Mn1 Ru4 Ta3(100) surface (space group P4/mmm)
functional: r²SCAN
r2SCAN-calculated energy of nondissociative adsorption of H2O: -1.04 eV

C1 N2 Ti6(103) surface (space group P4_2/mnm)
functional: r²SCAN
γ_surf: 2.78 J m⁻²

Br4 Gd1 I2 Na3 (space group P2_1/c)
functional: an estimate of Ce³⁺'s light (r2SCAN+U ΔSCF and a learned potential's force constants, scaled to measurement)
estimated photon energy of 5d → 4f emission from trivalent cerium: 3.25 eV

BiGeTe3 (space group P-31m)
functional: HSE
calculated E_g: 0.47 eV

Ba1 Cd8 Mg15 Se16 Te8 (space group P1)
functional: HSEsol
calculated E_g: 2.64 eV

Ir2 Rh1(001) surface (space group Immm)
functional: r²SCAN
γ_surf: 2.86 J m⁻²

Co3 Fe2 Mn1(001) surface (space group P4/mmm)
functional: RPBE
E_ads(H) from RPBE: -0.26 eV
E_ads(Cl) from RPBE: -1.42 eV
RPBE adsorption energy of H relative to that of Cl: 1.17 eV

MnNi5 (space group Cmmm), interstitial Li
functional: r²SCAN
interstitial lithium binding energy: -3.05 eV
voltage on addition of one Li atom: -3.05 V
ΔV_rel(Li_i): 12.6 Å3
difference in total cell magnetic moment (with minus without one interstitial Li atom): -0.06 μ_B